defect complex of an oxygen vacancy and an added fluorine atom near the a-Al2O3/a-SiO2 heterointerface, 0.6 Å into the amorphous Al2O3 from interface 1
functional: HISS
remark: one site in one model; a metastable level in HSE06; the glass itself may hold the carrier; includes a wider rearrangement of the stack; an unsure charge correction; the same calculation in HSE06 missed its lab check
ε(+1/0) − E_VBM, a-Al2O3: 6.44 eV